CaPaV2O8 [I-4m2] by r2SCAN → average partial charge on calcium by Bader partitioning 1.64 e, average partial charge on protactinium by Bader partitioning 2.99 e, average partial charge on vanadium by Bader partitioning 2.20 e, average partial charge on oxygen by Bader partitioning -1.13 e
InCu2Th [P63/mmc, no. 194] by r2SCAN → average partial charge on thorium by Bader partitioning 1.61 e, average partial charge on copper by Bader partitioning -0.66 e, average partial charge on indium by Bader partitioning -0.29 e